Computed values

formula, symmetry, case, functional, remark, result
"tin-doped Hf0.5Zr0.5O2 in the polar Pca2_1 phase, Sn on 6.25% of cation sites", -, "zero external stress, one special quasi-random Hf15Zr15Sn2O64 cell, domain-wall-free switching with interchange of the spacer and polar layers", HSE06 on r2SCAN+rVV10 geometries, "not checked against measurements; may be too low, as this method's own top may lie elsewhere; another path to the same state is lower", "energy barrier to polarisation reversal, ΔE_b 27.2 meV per formula unit"
cubic dititanium carbide, -, relaxed using the r2SCAN functional, LAK, -, v_F (Fermi-surface average) 3.59 ×10⁵ m/s
WSi2, I4/mmm, "C11b structure, in biaxial tension in (110), equal strains in the plane, free along its normal", r2SCAN, -, initial biaxial modulus 617 GPa
monoclinic HfO2, P21/c, "interstitial N, net spin 1 μB at charge -2 and 0 μB at charge -3", HSE06 + one-dimensional multiphonon theory, "one charge is never the lowest (negative U); the same atoms are lower as another defect; the carrier changes its orbital on the way; the host also self-traps holes; from an extrapolated curve; other routes probably dominate; such values missed their lab check badly, and real capture can be far faster", "direct non-radiative multiphonon capture cross-section for holes at 300 K, defect initially in charge state -3 2.8e-18 cm²; direct non-radiative multiphonon capture cross-section for holes at 150 K, defect initially in charge state -3 9.7e-19 cm²; direct non-radiative multiphonon capture cross-section for holes at 450 K, defect initially in charge state -3 8.2e-18 cm²; hole capture coefficient C_p at 300 K by direct multiphonon capture, initial charge state -3 1.9e-11 cm³/s; E_a(σ_p) near 300 K, q = -3 before capture 0.06 eV"
electron-impact fragmentation of Fe(C2H4)(CO)4 gas into the anion Fe(CO)4⁻ and the cation C2H4⁺, -, -, r2SCAN-D4//ωB97X-D3(BJ), not checked against measurements; the double hybrid and the other functionals disagree, thermodynamic threshold (T = 0 K) 8.96 eV
F on S's site in free-standing monolayer 2H-MoS2, -, -, HSE06, not checked against measurements, E_f (q = 0) relative to F2 gas and α-S -0.34 eV
clean α-Al2O3(0001), -, "surface Al atom (bonded to 5 O; 1.5 Å below the adsorbate-free surface's top heavy atom) beside intact adsorbed BCl3, adsorbed at a surface density of 0.73 × 10¹⁴ per cm²", r2SCAN ΔSCF on r2SCAN+rVV10 geometries, "its lab check passed, but had no case like this; at best metastable, as a reacted form is lower; a bond of the surface opens", "Al 2p3/2 CLS relative to the substrate component 0.29 eV; Al 2p3/2 CLS in the initial-state approximation, relative to the substrate peak 0.15 eV; final-state component of the Al 2p3/2 CLS (referenced to the substrate line) 0.14 eV"
amorphous SiO2 with 4.1 Si-CH3 per nm², -, "etch step (*O)3Si(CH3) + HF(g) + HF(g) → (*O)3SiF + CH4(g) + HF(g) (HF replacing CH3, with a second HF as the proton's relay), at the Si that starts bonded to O at 1.62, O at 1.64, O at 1.67 and C at 1.85 Å, whose 1.85 Å bond breaks, 1.45 nm² cell", HSE06-D3(BJ)//r2SCAN+rVV10, r2SCAN+rVV10 missed its lab check on barriers; may include the release of crowding strain; one patch of a glass that a learned potential made; one site of one small amorphous model, barrier height ΔE‡ above the adsorbed pre-reaction complex 2.44 eV; E_TS (relative to separated reactants) 1.59 eV; reverse barrier height measured from the adsorbed product state 3.55 eV